First-principles data

Sr3CaHg2Ge2 in P-4m2
functional: GGA-PBEsol
volume per atom: 27.6 Å³/atom

CuPt in P4/nmm, #129
functional: GGA-PBEsol
volume per atom: 13.2 Å³/atom